First-principles data

formula; symmetry; system; theory; remark; result; expt.
BaAsF; Cmcm, No. 63; biaxial ε_∥ = +2%, (001) plane; rev-vdW-DF2; doubtful; density of states N(E) averaged over approximately E_F ± 0.2 eV 0.182 states/eV per atom; -
SnCd2SSe2; P3m1, No. 156; -; DFT-PBEsol; -; E_f -0.49 eV atom⁻¹; -
Nb4Mn; I4/m; +2% biaxial strain in the (001) plane; r2SCAN+rVV10; -; "density of states N(E) averaged over approximately E_F ± 0.2 eV 0.859 states/eV per atom; E_strained − E_unstrained 10.77 meV/atom; ⟨σ_∥⟩ (tension positive) 5.075 GPa"; -
TiO3; R-3m, No. 166; -; MS-PBEl; doubtful: the run may have ended in a false, metastable or unconverged electronic or spin state; "density of states N(E) averaged over approximately E_F ± 0.4 eV 0.987 states/eV per atom; max. atomic spin moment m_s 0.000 μ_B"; -
BaAuSb; I41md, No. 109; -; DFT-r2SCAN; -; "unit cell dimension a 4.768 Å; lattice parameter c 16.54 Å; mass per unit volume 8.057 g/cm3; average distance from each atom to its closest neighbor 3.041 Å; mean nearest-neighbour (NN) distance of gold for a coordination number of 3 2.755 Å"; -
ordered Cs0.5Rb0.5HSe; Pm, No. 6; -; DFT-r2SCAN; -; E_f -0.83 eV atom⁻¹; -
zinc-blende beryllium sulphide; -; -; PET-MAD-S 1.6 (machine-learned potential); -; V/N 14.4 Å^3/atom; -
Ti2InC MAX phase; -; biaxial ε_∥ = +3.6%, (10-10) plane; DFT-PBEsol; -; "density of states N(E) averaged over approximately E_F ± 0.2 eV 0.334 states/eV per atom; E_strained − E_unstrained 34.12 meV/atom; ⟨σ_∥⟩ (tension positive) 9.588 GPa"; -
SrBePH; P3m1, No. 156; -; HSE06+BSE; -; real part of the complex refractive index at 589 nm with excitonic effects 3.181; -
Sr2ZnSbBi; Cmc21, No. 36; -; r2SCAN+D3(BJ); doubtful: a reported test of magnetic order or of stability may not show what is said of it; computed band gap 0.47 eV; -
sodium iodate; R3m, No. 160; -; AM05; -; "average electronic part of the relative permittivity 3.381; direction-averaged n(0) 1.839; birefringence (n_e − n_o) -0.100"; NaIO3 (orthorhombic, Pnma): refractive index 1.74 (at 589 nm, greatest principal value)
CoNi2Al; R-3m; -; r2SCAN+rVV10; -; net magnetic moment μ 0.67 μ_B/atom; -